Formula & Space group & System & Theory & Remark & Result \\
\hline
Pd5Se & C2/m, No. 12 & (100) surface plane, 7.7 Å thick layer & DFT-r2SCAN & - & DOS within ~0.2 eV of E_F 0.865 states/eV per atom \\
Ga2Cu2ScY & P-3m1, No. 164 & (11-20) surface plane, 6.4 Å thick layer & DFT-PBEsol & - & DOS within ~0.2 eV of E_F 0.948 states/eV per atom \\
Al2MoTi3 & P-3m1, No. 164 & (10-10) surface plane, 3.9 Å thick layer & r2SCAN+rVV10+SOC & - & DOS within ~0.2 eV of E_F 1.216 states/eV per atom \\
Pt2CoRh & R-3m, No. 166 & (10-10) surface plane, 7.8 Å thick layer & DFT (LDA) & - & DOS within ~0.2 eV of E_F 1.567 states/eV per atom; degree of spin polarisation around E_F -13.62 %; largest local spin magnetic moment μ_spin 1.951 μB \\
UCuSb2 & P4/nmm & (100) surface, 6.4 Å film & DFT-r2SCAN & - & DOS within ~0.2 eV of E_F 0.675 states/eV per atom; degree of spin polarisation around E_F 55.54 %; largest local spin magnetic moment μ_spin 2.611 μB \\
Pt2Sn & I4/mmm & (100) surface, 7.8 Å film & DFT-HSE06 & - & DOS within ~0.2 eV of E_F 0.465 states/eV per atom \\
ordered Sc2In0.5Al0.5 & P-6m2, No. 187 & (11-20) surface plane, 9.8 Å thick layer & DFT (LDA) & - & DOS within ~0.2 eV of E_F 1.313 states/eV per atom \\
Pt4Ni3Ga & I4/mmm & (100) surface, 9.6 Å film & DFT-HSE06 & doubtful: the cells may be in different spin or electronic states, so their differences needn't come from the stated change & DOS within ~0.2 eV of E_F 0.293 states/eV per atom; degree of spin polarisation around E_F -7.61 %; largest local spin magnetic moment μ_spin 1.383 μB \\
RhLaSr2 & R3m, No. 160 & (11-20) surface plane, 10.4 Å thick layer & r2SCAN+SOC & - & DOS within ~0.2 eV of E_F 0.811 states/eV per atom \\
Ga2CuTe4 & I-42m, No. 121 & (101) surface plane, 5.2 Å thick layer & HISS & - & DOS within ~0.2 eV of E_F 0.903 states/eV per atom \\
MoP2 & Cmc2_1, No. 36 & (100) surface plane, 6.2 Å thick layer & DFT-HSE06 & - & DOS within ~0.2 eV of E_F 0.441 states/eV per atom \\
Zn2Au2Sr & P4/nmm, No. 129 & (100) surface plane, 9.0 Å thick layer & DFT-PBEsol & doubtful: the k-mesh, or the interpolation on it, may be too coarse & DOS within ~0.2 eV of E_F 0.423 states/eV per atom \\
B20 CrGe & - & (001) surface plane, 9.4 Å thick layer & DFT-PBEsol & doubtful & DOS within ~0.2 eV of E_F 0.782 states/eV per atom; degree of spin polarisation around E_F 10.87 %; largest local spin magnetic moment μ_spin 1.501 μB \\
Ni4Pt3Fe & Immm, No. 71 & (010) surface plane, 5.6 Å thick layer & DFT-r2SCAN & - & DOS within ~0.2 eV of E_F 1.026 states/eV per atom; largest local spin magnetic moment μ_spin 3.532 μB \\
In5Ag & - & (010)-oriented film, about 13 Å thick, with gallium in place of the outermost indium & DFT-r2SCAN & doubtful & DOS within ~0.2 eV of E_F 0.400 states/eV per atom \\
YPtAu2 & I4/mmm & - & SOGGA & - & DOS within ~0.2 eV of E_F 0.367 states/eV per atom; Fermi-surface average of v_F 6.203 10⁵ m/s \\
Pd8SbP2 & C2/m, No. 12 & (100) surface plane, 10.6 Å thick layer & r2SCAN+SOC & doubtful & DOS within ~0.2 eV of E_F 0.371 states/eV per atom \\
Al8RhIr2 & Immm, No. 71 & (001) surface plane, 5.7 Å thick layer & DFT-PBEsol & - & DOS within ~0.2 eV of E_F 0.361 states/eV per atom \\
VTi2Se6 & C2/m, No. 12 & free-standing 2D crystal, 1 ML & r2SCAN+D3(BJ) & - & DOS within ~0.2 eV of E_F 0.360 states/eV per atom; degree of spin polarisation around E_F 69.82 %; largest local spin magnetic moment μ_spin 1.458 μB \\
Ga3RhSr & I4mm, No. 107 & (100) surface plane, 10.8 Å thick layer & rev-vdW-DF2 & - & DOS within ~0.2 eV of E_F 0.542 states/eV per atom \\
Y3Cu4Zn2 & C2/m & (010) surface, 4.3 Å film & vdW-DF3-opt2 & - & DOS within ~0.2 eV of E_F 0.821 states/eV per atom \\
ZnPtSr & P-6m2, No. 187 & (11-20) surface plane, 8.6 Å thick layer & DFT-r2SCAN & doubtful & DOS within ~0.2 eV of E_F 0.423 states/eV per atom \\
InPdPtSc & F-43m, No. 216 & - & DFT-r2SCAN & - & DOS within ~0.2 eV of E_F 0.446 states/eV per atom; Fermi-surface average of v_F 7.075 10⁵ m/s \\
Au2ScMgSi2 & P-6m2, No. 187 & (11-20) surface plane, 8.4 Å thick layer & optB88-vdW & - & DOS within ~0.2 eV of E_F 0.435 states/eV per atom \\